Simulation summary

polar orthorhombic (Pca21) Hf0.5Zr0.5O2 with Sr on 3.12% of the cation sites and compensating vacancies on 1.56% of the O sites, stress-free, one quasi-random Zr16Hf15SrO63 cell, single domain, axis 1 the long one and 3 along the polarization as counted from fluorite
functional: HSE06 hybrid DFT
remark: not checked against measurements
piezoelectric coefficient e33: -1.27 C m⁻²
piezoelectric coefficient e31: -1.76 C m⁻²
piezoelectric coefficient e32: -1.63 C m⁻²
piezoelectric coefficient e15: -0.32 C m⁻²
piezoelectric coefficient e24: 0.51 C m⁻²